DFT results

crystal & symmetry & case & functional & remark & result \\
\hline
Ta4Mo3 & I4/mmm & +1% uniaxial strain along [100] & DFT-r2SCAN & - & lattice constant c 22.59 Å; density 14.17 g/cm³; mean distance to the nearest neighbour 2.777 Å; shortest distance from Mo to its first shell of neighbours 2.765 Å; longest distance from Mo to its first shell of neighbours 2.806 Å; mean transverse strain -0.339 % \\
Nd2CoO4 & I4/mmm & - & DFT-PBEsol & doubtful & lattice constant c 12.02 Å \\